compound  space group  case  theory  remark  result
CsInH4  F-43m  -  PBEsol  -  hole effective mass (harmonic mean over directions) 1.004 mₑ; Hill shear modulus 5.31 GPa; polycrystalline Young's modulus (Hill) 13.13 GPa; c11 21.16 GPa; c12 1.90 GPa
Hg5Se2Te4Zn  P3m1, no. 156  -  r²SCAN  doubtful: two programs disagree under PBEsol  cell parameter along the c axis 22.09 angstrom
AgEuMg2  Cmcm, no. 63  -  r²SCAN  -  VRH Poisson's ratio 0.268; polycrystalline P-wave velocity 3.620 km s⁻¹; polycrystalline transverse sound velocity 2.039 km s⁻¹; θD from elastic constants 229.5 K
RuTiAl  I4mm  -  PBEsol  -  c12 119.0 GPa; c13 144.7 GPa; c33 209.9 GPa; c44 95.41 GPa; maximum atom-resolved spin moment 0.375 Bohr magnetons; VRH Poisson's ratio 0.304
La6Sn3O2  I4/mmm  -  r²SCAN  -  calculated band gap 0.0 eV
Al2GaP3  Imm2, no. 44  -  r²SCAN  without LO-TO splitting  highest optical phonon frequency at Γ 447 cm-1
MgSbZr  P4/nmm, no. 129  -  PBEsol  -  c33 162.9 GPa; c44 34.19 GPa; direction-averaged Drude plasma frequency 2.973 eV; ab-plane unscreened plasma frequency 3.610 eV; Drude ħω_p (c-axis component) 0.675 eV; product of resistivity and electron mean free path, averaged over directions 32.78 10⁻¹⁶ Ω m²
Cs2MgPbS4  I-42m, no. 121  -  PBEsol+D3  doubtful  me* 1.17 mₑ
B2Ir2La  Fddd, no. 70  -  r2SCAN+rVV10  -  ΔHf -0.8 eV per atom
Heusler AlNbRu2  -  +1.5% biaxial (001) strain at constant perpendicular cell length  rev-vdW-DF2  -  DOS near EF (about ±0.2 eV) 0.069 states/eV per atom; ΔE vs. the undeformed cell 11.12 meV/atom; average in-plane stress (tensile positive) 7.850 GPa
Nb3Mo2WB6  C2  -  MACE-MPA-0 (machine-learned potential)  -  bulk modulus K 335 GPa
CaNO2Ta  P4mm, no. 99  -  PBEsol  -  average volume per atom 13 Å³ per atom